Calculated properties

Crystal, Case, Method, Remark, Result
glassy Ga2O3, "O atom (of a hydroxyl; neighbours Ga at 1.87 Å (which has 4 O), Ga at 1.98 Å (5 O); H at 0.967 Å; 0.97 Å from the defect) at interstitial H (charge +1; as a hydroxyl; nearest metals Ga at 2.4 Å, Ga at 2.4 Å, Ga at 2.8 Å, Ga at 3.0 Å and Ga at 3.3 Å)", HSE06 ΔSCF on r2SCAN geometries, "a learned potential made the glass; without the cell's charged background, about 0.2 eV higher per unit of positive charge", core-level O 1s binding-energy shift (relative to its element's mean in the defect-free film) 1.76 eV
amorphous HfO2 on an amorphous InGaZn4O7 substrate, O atom (bonded to 1 Zn at 1.93 Å and 2 Hf at 2.00 to 2.16 Å; 3.5 Å from the defect's centre; 1.2 Å into the amorphous HfO2 from the interface) at an O vacancy (charge +2; 2.0 Å into the amorphous InGaZn4O7 from the interface) in a stack, HSE06 ΔSCF, atoms' shifts narrowly missed their lab check; one small model of the interface; includes a wider rearrangement of the stack; atoms move off their sites, core-level O 1s binding-energy shift (relative to the same atom without the defect) 1.26 eV
cubic Y2O3, "Al_Y-O_i pair, charge -2, on the Y site with 6 O at 2.25 to 2.33 Å, atom: O with 1 Al at 1.75 Å and 3 Y at 2.21 to 2.22 Å, part of the defect", r2SCAN ΔSCF, such values missed their lab check, core-level O 1s binding-energy shift (relative to the perfect crystal) -0.69 eV; initial-state part of the O 1s shift (relative to the perfect crystal) -1.18 eV; final-state (screening) part of the O 1s shift (relative to the perfect crystal) 0.49 eV
amorphous InZnO_x (In/Zn = 1/1), "O atom (neighbours Zn at 1.99 Å (which has 4 O), Zn at 2.05 Å (4 O), Zn at 2.06 Å (4 O), In at 2.26 Å (5 O)), defect-free quenched configuration #6", r2SCAN ΔSCF, not checked against measurements; a learned potential made the glass, core-level O 1s binding-energy shift (relative to its element's mean in the defect-free film) -0.01 eV
amorphous ZrO2 on an amorphous Al2O3 substrate, O atom (bonded to 2 Al at 1.80 to 1.83 Å and 1 Zr at 2.17 Å; 4.7 Å from the defect's centre; 0.1 Å into the amorphous ZrO2 from the interface) at an O vacancy (charge +2; 0.9 Å into the amorphous Al2O3 from the interface) in a stack, HSE06 ΔSCF, atoms' shifts narrowly missed their lab check; one small model of the interface; includes a wider rearrangement of the stack; atoms move off their sites, core-level O 1s binding-energy shift (relative to the same atom without the defect) 1.18 eV
amorphous HfO2 on an amorphous Al2O3 substrate, O atom (bonded to 3 Al at 1.77 to 1.84 Å; 3.4 Å from the defect's centre; 4.7 Å into the amorphous Al2O3 from the other interface) at an O vacancy (charge +2; 5.1 Å into the amorphous Al2O3 from the interface) in a stack, PBEsol ΔSCF on HSE06 geometries, atoms' shifts narrowly missed their lab check; one small model of the interface; includes a wider rearrangement of the stack, core-level O 1s binding-energy shift (relative to the mean line inside the amorphous Al2O3 without the defect) 1.21 eV; initial-state part of the O 1s shift (relative to the mean line inside the amorphous Al2O3 without the defect) 1.05 eV; final-state (screening) part of the O 1s shift (relative to the mean line inside the amorphous Al2O3 without the defect) 0.16 eV
Al2O3 on (0001)-oriented Al0.25Ga0.75N, O atom (bonded to 4 Al at 1.89 to 2.03 Å; 2.3 Å from the defect's centre; 3.1 Å into the amorphous Al2O3 from the interface at the N face (000-1) of Al0.25Ga0.75N) at an O vacancy (charge +2; 1.7 Å into the amorphous Al2O3 from the interface at the N face (000-1) of Al0.25Ga0.75N) in a stack, PBEsol ΔSCF on HSE06 geometries, atoms' shifts narrowly missed their lab check; one small model of the interface; the glass has partly ordered; includes a wider rearrangement of the stack, core-level O 1s binding-energy shift (relative to the same atom without the defect) 1.68 eV; initial-state part of the O 1s shift (relative to the same atom without the defect) 1.92 eV; final-state (screening) part of the O 1s shift (relative to the same atom without the defect) -0.24 eV
interface model of monoclinic HfO2(001) on a-SiO2, O atom (bonded to 4 Hf at 2.08 to 2.25 Å; 2.6 Å from the defect's centre; 5.1 Å into the monoclinic HfO2 from the interface) at an O vacancy (charge -2; 5.9 Å into the monoclinic HfO2 from the interface) in a stack, HSE06 ΔSCF, atoms' shifts narrowly missed their lab check; one small model of the interface, core-level O 1s binding-energy shift (relative to the mean line inside the monoclinic HfO2 without the defect) -0.14 eV
amorphous Ga-Zn oxide (Ga:Zn = 2:1), "O atom (of a hydroxyl; neighbours Ga at 1.88 Å (which has 5 O), Zn at 2.01 Å (5 O); H at 0.972 Å; 0.97 Å from the defect) at interstitial H (charge -1; as a hydroxyl; nearest metals Ga at 2.4 Å, Zn at 2.5 Å, Zn at 2.7 Å, Ga at 3.2 Å and Ga at 3.2 Å)", HSE06 ΔSCF on r2SCAN geometries, "a learned potential made the glass; metals trap two of the electrons; without the cell's charged background, about 0.2 eV higher per unit of positive charge", core-level O 1s binding-energy shift (relative to its element's mean in the defect-free film) 1.23 eV
amorphous HfO2 on an amorphous In3GaZn2O8 substrate, O atom (bonded to 1 In at 2.02 Å and 2 Hf at 2.11 to 2.12 Å; 2.4 Å from the defect's centre; 0.3 Å into the amorphous In3GaZn2O8 from the interface) at an O vacancy (charge 0; 0.7 Å into the amorphous In3GaZn2O8 from the interface) in a stack, PBEsol ΔSCF on HSE06 geometries, atoms' shifts narrowly missed their lab check; one small model of the interface, core-level O 1s binding-energy shift (relative to the mean line inside the amorphous In3GaZn2O8 without the defect) -0.35 eV; initial-state part of the O 1s shift (relative to the mean line inside the amorphous In3GaZn2O8 without the defect) -0.37 eV; final-state (screening) part of the O 1s shift (relative to the mean line inside the amorphous In3GaZn2O8 without the defect) 0.02 eV
amorphous 1:4:1 indium-gallium-zinc oxide, "O atom (neighbours Ga at 1.93 Å (which has 3 O), Ga at 1.93 Å (4 O), Zn at 1.96 Å (4 O), In at 2.53 Å (6 O); 2.78 Å from the defect) at an O vacancy holding one H (charge +1; as H on metal; the missing O was bonded to 1 In, 2 Ga and 1 Zn; nearest metals Ga at 1.8 Å, In at 2.3 Å, Ga at 2.8 Å, Zn at 2.9 Å and Zn at 3.2 Å)", r2SCAN ΔSCF, "not checked against measurements; a learned potential made the glass; without the cell's charged background, about 0.2 eV higher per unit of positive charge", core-level O 1s binding-energy shift (relative to its element's mean in the defect-free film) 0.78 eV
amorphous In-Zn oxide (In:Zn = 2:1), "O atom (neighbours In at 2.11 Å (which has 5 O), In at 2.17 Å (6 O), In at 2.26 Å (5 O), Zn at 2.27 Å (5 O)), defect-free, quenched sample 5", LAK ΔSCF on r2SCAN geometries, not checked against measurements; a learned potential made the glass, core-level O 1s binding-energy shift (relative to its element's mean in the defect-free film) -0.21 eV